First-principles data

orthorhombic Cd6SSe5 (space group #65), neutral H interstitial (H_i), pure-element reservoirs, 24-atom supercell by LAK (remark: doubtful: it includes the strain energy of another functional's geometry) -> defect formation energy 0.97 eV
tetragonal PtRuW2 (space group #139), neutral Pt on the W site (PtW), pure-element reservoirs, 32-atom supercell by r2SCAN -> defect formation energy 0.13 eV